formula	symmetry	theory	bulk modulus [GPa]
Al3Fe4Si	P4/mmm, tetragonal	DFT (PBEsol)	206
Ga3Zn3Hf	R-3m, rhombohedral	HSE06 hybrid DFT	81
Mn2MoSi	C2/m, monoclinic	PET-OMat-S (machine-learned potential)	256
TiMn2S4	Cm, monoclinic	PET-OMat-S (machine-learned potential)	44
Al3ZnSc2	Pmm2, orthorhombic	HSE06 hybrid DFT	87
Zr2Hf2N3	C2/m, monoclinic	DFT (PBEsol)	222
RhNi4	I4/m	PET-OMat-S (machine-learned potential)	205
Pt3CoFe4	I4/mmm, tetragonal	PET-OMat-S (machine-learned potential)	182
Cu3Ag5Co4	P3m1, trigonal	EAM (force field)	125
Cd3ZnTe4	Pmc21	bond-order (force field)	41
Pt2ZrMg3	Pmc21, orthorhombic	DFT (PBEsol)	99
inverse Heusler AlCoFe2	-	DFT (PBEsol)	200
ordered Sn0.125Ge0.625Si0.25	I-4, tetragonal	r2SCAN meta-GGA	73
NbTaC	Pmc21, orthorhombic	DFT (PBEsol)	258
MnMgCs2F6	P4/mmm, tetragonal	r2SCAN meta-GGA	72
Nb2Sn	I4/mmm	DFT (PBEsol)	166